Simulation summary

## glassy Ga2O3, O atom (neighbours Ga at 1.81 Å (which has 5 O), Ga at 1.90 Å (6 O), Ga at 2.23 Å (5 O)), defect-free, melt-quenched sample 3
LAK ΔSCF on r2SCAN geometries results
remark: not checked against measurements; a learned potential made the glass
O 1s core-level shift (CLS) from the mean O binding energy in the pristine film: -1.10 eV

## interstitial hydrogen in amorphous indium gallium oxide (In:Ga = 2:1), average over 3 sites with 1 In around the site
HSE06 hybrid DFT results
remark: a learned potential made the glass; probably too shallow; leaves out levels buried in the valence band
EKS − E_CBM for the occupied H level, q = -1: -1.78 eV

## gaseous AlH2(OMe), name: dihydrido(methoxo)aluminium
ωB97M-V//ωB97X-D3(BJ) results
O 2p character of the orbital vacated on vertical ionization: 49 %
H 1s character of the orbital vacated on vertical ionization: 39 %
Al 3p character of the orbital vacated on vertical ionization: 5 %
C 2p character of the orbital vacated on vertical ionization: 4 %
rms radius of the hole orbital for vertical ionization: 1.8 Å

## gas-phase dissociative ionization e⁻ + SnCl2(NHMe2) → SnCl(NHMe2) + Cl⁺ + 2 e⁻
r2SCAN-D4//ωB97X-D3(BJ) results
remark: not checked against measurements
0 K thermochemical limit for the reaction: 17.22 eV